1. Ru(0001)-(2×2) with 0.25 ML of O in hcp sites, surface Ru atom (bonded to 9 Ru, and to Br of the adsorbate; 1.2 Å below the adsorbate-free surface's top heavy atom; one of 4 alike) beside reacted SiBr4 (split into Br2Si (on O and Ru) and 2 × Br (on Ru)), 0.99 nm⁻² coverage: r²SCAN ΔSCF on r²SCAN+rVV10 geometries (remark: its lab check passed, but had no case like this; other products may be lower) ruthenium 3d5/2 electron binding energy below the Fermi level after calibration against a single experimental peak 279.62 eV, Ru 3d5/2 relative binding energy (substrate line set to zero) -0.38 eV, Ru 3d5/2 initial-state shift vs. the substrate line -0.31 eV, final-state term of ΔE_B(Ru 3d5/2) relative to the substrate peak -0.07 eV